Simulation summary

## H-modified Si(100) (13.5 H atoms/nm² added to the clean p(2×2) buckled-dimer surface), recoil ejection of H from the surface, outward normal impulse on an outermost hydrogen atom bound to 1 surface silicon atom, 1.18 nm² simulation cell at 0 K
r²SCAN molecular dynamics results
remark: not checked against measurements
outward kinetic energy left to the H once it has escaped (estimated after a recoil of 4.337 eV): 0.16 eV
outward kinetic energy left to the H once it has escaped (estimated after a recoil of 5.656 eV): 1.59 eV

## aminated m-HfO2(001) surface, with 3.8 nm⁻² bridging NH2 and 3.8 nm⁻² bridging OH, recoil ejection of H from the surface, outward normal impulse on an outermost hydrogen atom bound to 1 surface nitrogen atom, 1.06 nm² simulation cell at 0 K
r²SCAN molecular dynamics results
remark: not checked against measurements
outward kinetic energy left to the H once it has escaped (estimated after a recoil of 5.673 eV): 0.20 eV
outward kinetic energy left to the H once it has escaped (estimated after a recoil of 7.423 eV): 2.07 eV